Simulation summary

- cerium(III) bromide (space group P6_3/m, no. 176): r2SCAN+U (remark: without LO-TO splitting) highest-frequency Γ mode without LO–TO splitting 157 1/cm
- Co4Nb2O9 (space group P-3c1, no. 165), at T = 600 K: r2SCAN+U phonon thermal conductivity along the a axis 2.6 W/m·K, lattice contribution to the b-axis thermal conductivity 2.6 W/m·K, lattice thermal conductivity along the c axis 2.5 W/m·K
- PdAlCr4S8 (space group I-4m2, no. 119): DFT (r2SCAN) average on-site force constant of Pd 114 N/m, average on-site force constant of Al 167 N/m, average on-site force constant of Cr 185 N/m, average on-site force constant of S 163 N/m
- Ti8C5 (space group R-3m, no. 166), at T = 600 K: DFT (r2SCAN) cubic force at classical thermal amplitudes (% of harmonic) 16, percentage share of four-phonon interactions in the scattering of heat-conducting phonons 3, percentage of κ_lat carried by phonon coherences 1